Simulation summary

PBEsol gives NiCo₂W [I4/mmm] (remark: without LO-TO splitting) a top optical phonon of 255 cm⁻¹.
r²SCAN gives Rh substituting for Cu in Cu2CdSiS4 [Pmn21] (1 in 8) a lattice constant a of 7.602 Å, a lattice constant b of 6.458 Å, a lattice constant c of 6.268 Å, a mean distance from the doped site to its 4 nearest neighbours of 2.401 Å and a change in volume per atom of 0.602 %.
r2SCAN+SOC predicts that Li substituting for Cu in Ba2CuZnO4 [P4/mmm] (1 in 4) has a substitution energy of -2.09 eV.
DD-r2SCANH predicts that BiAs₂S₄ [P1] has a computed widest gap near the Fermi level of 2.103 eV and a computed gap between filled and empty levels of 2.103 eV.
PBEsol gives HfV5Nb2Co4 [I4/mmm] a volume of 13.5 Å³ per atom.
HSE06 gives the point defect As_{Te} in ZnCu₂SiS₂Te₂ [Fmm2] (1 in 8) a substitution energy of 0.57 eV.
BEEF-vdW gives the (112̄0) surface plane of AlB₃N₄ [R3m] (4.0 Å film) an ionization potential of 5.55 eV.
PBEsol gives the (0001) surface plane of D019 PtCo₃ (4.1 Å film) a density of states within about 0.2 eV of the Fermi level of 1.041 states/eV per atom, a spin polarisation near the Fermi level of -65.09 % and a largest spin moment on one atom of 1.845 μB.